DFT results

formula	symmetry	method	electrical resistivity of a square nanowire 8 nm wide at 300 K (r2SCAN) [μΩ·cm]
Li2Pd3Cu2	No. 164	r2SCAN	7.6
LuThAsS	R3m	r2SCAN	57.3
LiB	No. 194	r2SCAN	8.8
SrPtAl4Si2	No. 123	r2SCAN	58.1